Computed values

* Te [Pm-3m], (001) surface, 19.2 Å thick: PBEsol electronic density of states near the Fermi level (within about 0.2 eV) 0.612 states/eV per atom
* NiRu [P4/mmm], (110) surface, 5.4 Å thick: PBEsol electronic density of states near the Fermi level (within about 0.2 eV) 1.622 states/eV per atom
* Ni2Cu3 [I4/mmm]: r²SCAN (remark: doubtful) electronic density of states near the Fermi level (within about 0.2 eV) 0.712 states/eV per atom
* tetrataenite (FeNi), (110) surface, 8.7 Å thick: PBE electronic density of states near the Fermi level (within about 0.2 eV) 0.893 states/eV per atom, spin polarization near the Fermi level -61.89 %, highest spin magnetic moment among all atomic sites 2.951 μ_B
* TiNbRu2 [P4/mmm], (110) surface, 4.4 Å thick: PBEsol electronic density of states near the Fermi level (within about 0.2 eV) 0.883 states/eV per atom
* MoNi4 [I4/m]: PBEsol electronic density of states near the Fermi level (within about 0.2 eV) 1.070 states/eV per atom
* CoNiCu [Imm2], (100) surface, 4.9 Å film: PBEsol electronic density of states near the Fermi level (within about 0.2 eV) 1.330 states/eV per atom, spin polarization near the Fermi level -77.67 %, highest spin magnetic moment among all atomic sites 1.850 μ_B
* L10 CoNi, (110) surface, 5.1 Å thick: LDA electronic density of states near the Fermi level (within about 0.2 eV) 1.618 states/eV per atom, spin polarization near the Fermi level -79.47 %, highest spin magnetic moment among all atomic sites 1.843 μ_B
* MoNiSi [F-43m]: PBEsol electronic density of states near the Fermi level (within about 0.2 eV) 1.122 states/eV per atom, average vF 2.070 10⁵ m/s, spin polarization near the Fermi level 18.13 %, highest spin magnetic moment among all atomic sites 0.898 μ_B
* VMo2GeSi5 [Cm], (010) surface, 4.5 Å film: PBEsol electronic density of states near the Fermi level (within about 0.2 eV) 0.661 states/eV per atom
* FeB-type HfSi [Pnma], (100) surface, 10.2 Å thick: r²SCAN electronic density of states near the Fermi level (within about 0.2 eV) 0.481 states/eV per atom
* CuO [P4_2/mmc]: r²SCAN electronic density of states near the Fermi level (within about 0.2 eV) 0.554 states/eV per atom, average vF 2.951 10⁵ m/s
* ThGe2 [Cmmm], (100) surface, 8.0 Å film: r²SCAN+D3(BJ)-ATM electronic density of states near the Fermi level (within about 0.2 eV) 0.864 states/eV per atom
* HfZr2N3 [C2/m], (100) surface, 6.9 Å film: PBEsol electronic density of states near the Fermi level (within about 0.2 eV) 0.318 states/eV per atom
* CdSb4 [P2_1/c]: RPBE electronic density of states near the Fermi level (within about 0.2 eV) 0.079 states/eV per atom
* AuCu2 [P-3m1]: PBE electronic density of states near the Fermi level (within about 0.2 eV) 0.309 states/eV per atom, average vF 10.30 10⁵ m/s
* Hf2PtCu, film with its surfaces parallel to the (110) planes, t ≈ 9 Å, outermost Cu atoms replaced with Au: PBEsol electronic density of states near the Fermi level (within about 0.2 eV) 0.847 states/eV per atom
* BaFe2PAs [I4mm]: LDA electronic density of states near the Fermi level (within about 0.2 eV) 0.558 states/eV per atom
* 1T-TiSe2 [P-3m1], isolated sheet, 4L: PBE+D2 electronic density of states near the Fermi level (within about 0.2 eV) 0.283 states/eV per atom
* YTiSi [P4/nmm], (100) surface, 4.0 Å film: r²SCAN electronic density of states near the Fermi level (within about 0.2 eV) 0.565 states/eV per atom, spin polarization near the Fermi level 3.08 %, highest spin magnetic moment among all atomic sites 0.926 μ_B
* AgSn2 [Fm-3m], (111) surface, 7.9 Å thick: PBE (remark: doubtful) electronic density of states near the Fermi level (within about 0.2 eV) 0.517 states/eV per atom
* IrPt [Pmmn], (010) surface, 7.7 Å film: PBE electronic density of states near the Fermi level (within about 0.2 eV) 1.370 states/eV per atom
* LuSi2 [P6/mmm], (11-20) surface, 10.2 Å film: PBE electronic density of states near the Fermi level (within about 0.2 eV) 0.340 states/eV per atom
* B1 TiC: LDA electronic density of states near the Fermi level (within about 0.2 eV) 0.154 states/eV per atom, average vF 5.532 10⁵ m/s
* rhombohedral Bi [R-3m], (0001) surface, 11.6 Å film: r²SCAN electronic density of states near the Fermi level (within about 0.2 eV) 0.117 states/eV per atom
* RhPbBi [Ima2]: revPBE electronic density of states near the Fermi level (within about 0.2 eV) 0.573 states/eV per atom
* AuIn2Sn2 [Fmm2], (010) surface, 7.3 Å thick: PBE electronic density of states near the Fermi level (within about 0.2 eV) 0.457 states/eV per atom
* InTe [P6_3/mmc]: LDA electronic density of states near the Fermi level (within about 0.2 eV) 0.359 states/eV per atom
* NaTl-type LiZn [Fd-3m], (111) surface, 7.0 Å thick: PBEsol (remark: doubtful) electronic density of states near the Fermi level (within about 0.2 eV) 0.487 states/eV per atom
* Fe3Co2Ni [Cmmm], (010) surface, 5.8 Å film: RPBE electronic density of states near the Fermi level (within about 0.2 eV) 1.003 states/eV per atom, spin polarization near the Fermi level -74.91 %, highest spin magnetic moment among all atomic sites 3.006 μ_B
* Ti3MoN2 [Imm2]: optB88-vdW electronic density of states near the Fermi level (within about 0.2 eV) 0.721 states/eV per atom
* V2RhCoGe2 [Pmn21], (100) surface, 7.4 Å film: vdW-DF-cx electronic density of states near the Fermi level (within about 0.2 eV) 0.981 states/eV per atom